{"formula": "VCrH2", "sg": "P2/m", "xc": "r2SCAN", "mass per unit volume [g/cm3]": 5.13, "cohesive energy [eV/atom]": 3.26, "density of states at the Fermi energy [per eV per atom]": 0.543}